Computed values

| Compound | Symmetry | System | Theory | Remark | me* [m₀] | observed |
|---|---|---|---|---|---|---|
| caesium manganese chloride | R3̄m | - | DFT (PBEsol) | not the ground state | 1.43 | - |
| zinc-blende indium monophosphide | F4̄3m | (001) in-plane biaxial strain of +2.4%, no out-of-plane cell relaxation | RPBE | - | 0.04 | unstrained InP (zincblende, F-43m): electron mass = 0.077 m_e (300 K) |